Calculations on the Mg-Ti-Ir compound Mg2Ti2Ir3 (space group R-3m) with r²SCAN yield a reflectivity (450 nm) of 44 %, a reflectivity (550 nm) of 45 %, a reflectivity (633 nm) of 49 % and a reflectivity (650 nm) of 50 %.
With r²SCAN, we obtain for NiGe2 (nickel digermanide) (space group Fm-3m) a reflectivity (450 nm) of 60 %, a reflectivity (550 nm) of 67 %, a reflectivity (633 nm) of 55 % and a reflectivity (650 nm) of 54 %.
With r²SCAN, we obtain for the Ru-Cu-Zn-Al compound RuCuZnAl (space group Pmmm) a reflectivity (450 nm) of 40 %, a reflectivity (550 nm) of 45 %, a reflectivity (633 nm) of 51 % and a reflectivity (650 nm) of 52 %.
With r²SCAN, we obtain for RhIrZnGe (rhodium iridium zinc germanide) (space group F-43m) a reflectivity (450 nm) of 51 %, a reflectivity (550 nm) of 50 %, a reflectivity (633 nm) of 49 % and a reflectivity (650 nm) of 50 %.
With r²SCAN, we obtain for LaCuGeN (space group P4/nmm) a reflectivity (450 nm) of 28 %, a reflectivity (550 nm) of 28 %, a reflectivity (633 nm) of 42 % and a reflectivity (650 nm) of 44 %.
Calculations on Ba5GeBr5 (space group C2/m) with r²SCAN+rVV10 yield a reflectivity (450 nm) of 12 %, a reflectivity (550 nm) of 15 %, a reflectivity (633 nm) of 17 % and a reflectivity (650 nm) of 17 %.
With r²SCAN, we obtain for the Mg-Pd-In compound MgPd8In2 (space group C2/m) a reflectivity (450 nm) of 54 %, a reflectivity (550 nm) of 58 %, a reflectivity (633 nm) of 61 % and a reflectivity (650 nm) of 62 %.
Calculations on AgCu2TeSe (space group P21/m) with r²SCAN yield a reflectivity (450 nm) of 30 %, a reflectivity (550 nm) of 23 %, a reflectivity (633 nm) of 13 % and a reflectivity (650 nm) of 11 %.
With r²SCAN, we obtain for the Hf-Zn-Ga compound Hf3Zn2Ga4 (space group C2/m) a reflectivity (450 nm) of 47 %, a reflectivity (550 nm) of 49 %, a reflectivity (633 nm) of 51 % and a reflectivity (650 nm) of 51 %.
With r²SCAN, we obtain for the La-Rh-Ir-Ga compound LaRh2IrGa4 (space group R-3m) a reflectivity (450 nm) of 45 %, a reflectivity (550 nm) of 47 %, a reflectivity (633 nm) of 46 % and a reflectivity (650 nm) of 47 %.
Calculations on Cu9Ga2Al (space group P4/mmm) with r²SCAN yield a reflectivity (450 nm) of 57 %, a reflectivity (550 nm) of 56 %, a reflectivity (633 nm) of 68 % and a reflectivity (650 nm) of 72 %.
With r²SCAN, we obtain for the Sc-Mg-Ga compound ScMg4Ga5 (space group P4/mmm) a reflectivity (450 nm) of 64 %, a reflectivity (550 nm) of 72 %, a reflectivity (633 nm) of 77 % and a reflectivity (650 nm) of 78 %.
With r²SCAN, we obtain for the Co-Ga compound CoGa3 (space group P42/mnm) a reflectivity (450 nm) of 51 %, a reflectivity (550 nm) of 49 %, a reflectivity (633 nm) of 46 % and a reflectivity (650 nm) of 45 %.
With r²SCAN, we obtain for the Ca-Cu-Ag compound Ca5CuAg4 (space group P4/mmm) a reflectivity (450 nm) of 47 %, a reflectivity (550 nm) of 67 %, a reflectivity (633 nm) of 69 % and a reflectivity (650 nm) of 67 %.
Calculations on the Sr-Zr-Pd compound SrZrPd2 (space group P4/mmm) with r²SCAN yield a reflectivity (450 nm) of 42 %, a reflectivity (550 nm) of 51 %, a reflectivity (633 nm) of 57 % and a reflectivity (650 nm) of 58 %.
Calculations on Ta4SiB (space group P4/mcc) with r²SCAN yield a reflectivity (450 nm) of 51 %, a reflectivity (550 nm) of 52 %, a reflectivity (633 nm) of 54 % and a reflectivity (650 nm) of 55 %.
With r²SCAN, we obtain for HoPd2Ge2 (holmium palladium germanide) (space group I4/mmm) a reflectivity (450 nm) of 40 %, a reflectivity (550 nm) of 45 %, a reflectivity (633 nm) of 56 % and a reflectivity (650 nm) of 56 %.
With r²SCAN, we obtain for the La-Ag-Ga compound LaAgGa (space group P-6m2) a reflectivity (450 nm) of 50 %, a reflectivity (550 nm) of 56 %, a reflectivity (633 nm) of 58 % and a reflectivity (650 nm) of 59 %.
With r²SCAN+rVV10, we obtain for In2BiTe (indium bismuth telluride) (space group Cmcm) a reflectivity (450 nm) of 53 %, a reflectivity (550 nm) of 59 %, a reflectivity (633 nm) of 56 % and a reflectivity (650 nm) of 56 %.
With r²SCAN, we obtain for Mn3GeC (space group Pm-3m) a reflectivity (450 nm) of 48 %, a reflectivity (550 nm) of 52 %, a reflectivity (633 nm) of 50 % and a reflectivity (650 nm) of 49 %.
Calculations on the Zr-Pd-In compound Zr8Pd3In (space group P4/mmm) with r²SCAN yield a reflectivity (450 nm) of 58 %, a reflectivity (550 nm) of 60 %, a reflectivity (633 nm) of 61 % and a reflectivity (650 nm) of 61 %.
Calculations on Hf4RhN2 (hafnium rhodium nitride) (space group Cmcm) with r²SCAN yield a reflectivity (450 nm) of 40 %, a reflectivity (550 nm) of 48 %, a reflectivity (633 nm) of 55 % and a reflectivity (650 nm) of 56 %.
Calculations on RuSi (ruthenium monosilicide) (space group C2/m) with r²SCAN yield a reflectivity (450 nm) of 49 %, a reflectivity (550 nm) of 44 %, a reflectivity (633 nm) of 41 % and a reflectivity (650 nm) of 42 %.
With r²SCAN, we obtain for TiMn6Ge6 (titanium manganese germanide) (space group P6/mmm) a reflectivity (450 nm) of 49 %, a reflectivity (550 nm) of 53 %, a reflectivity (633 nm) of 56 % and a reflectivity (650 nm) of 56 %.
Calculations on Ho3Cu4Ge4 (holmium copper germanide) (space group Immm) with r²SCAN yield a reflectivity (450 nm) of 47 %, a reflectivity (550 nm) of 44 %, a reflectivity (633 nm) of 48 % and a reflectivity (650 nm) of 49 %.
Calculations on Hf2Al3Ge3 (hafnium aluminum germanide) (space group P-4m2) with r²SCAN yield a reflectivity (450 nm) of 59 %, a reflectivity (550 nm) of 58 %, a reflectivity (633 nm) of 57 % and a reflectivity (650 nm) of 57 %.
With r²SCAN, we obtain for TiPt4Zn3 (space group Pmma) a reflectivity (450 nm) of 53 %, a reflectivity (550 nm) of 53 %, a reflectivity (633 nm) of 54 % and a reflectivity (650 nm) of 55 %.
Calculations on Ba5Al5Sb (barium aluminum antimonide) (space group P-6m2) with r²SCAN yield a reflectivity (450 nm) of 48 %, a reflectivity (550 nm) of 47 %, a reflectivity (633 nm) of 49 % and a reflectivity (650 nm) of 49 %.
With r²SCAN, we obtain for Mg6Pd10Cu (space group P-31m) a reflectivity (450 nm) of 52 %, a reflectivity (550 nm) of 57 %, a reflectivity (633 nm) of 61 % and a reflectivity (650 nm) of 61 %.
Calculations on the Sr-Rh-Zn compound Sr2Rh2Zn15 (space group R-3m) with r²SCAN yield a reflectivity (450 nm) of 62 %, a reflectivity (550 nm) of 64 %, a reflectivity (633 nm) of 67 % and a reflectivity (650 nm) of 67 %.
Calculations on the Ti-Mo-Ir compound TiMoIr6 (space group P4/mmm) with r²SCAN yield a reflectivity (450 nm) of 67 %, a reflectivity (550 nm) of 66 %, a reflectivity (633 nm) of 65 % and a reflectivity (650 nm) of 65 %.
With r²SCAN, we obtain for YFe2B2 (yttrium iron boride) (space group I4/mmm) a reflectivity (450 nm) of 46 %, a reflectivity (550 nm) of 47 %, a reflectivity (633 nm) of 46 % and a reflectivity (650 nm) of 48 %.